DFT results

compound  space group  theory  static dielectric constant  expt.
ZnHfF6  P21/c  r²SCAN  7  -
KLaTe₂  R3̄m  r²SCAN  12  -
thortveitite-type magnesium diphosphate  -  r²SCAN  8  Mg2P2O7 (α, P21/c): static permittivity = 6.1 (ceramic, microwave frequency)
LiCd₂Br₂Cl₃  P3m1  r2SCAN+D4  7  -
sodium trifluorozincate (NaZnF₃)  Pnma  r²SCAN  9  -
BaAl2TeBr6  P1  r2SCAN+rVV10  6  -
Hf₂ClF₇  Pm  r2SCAN+rVV10  6  -
potassium hexafluorotitanate(IV) (K₂TiF₆)  P3̄m1  r²SCAN  8  -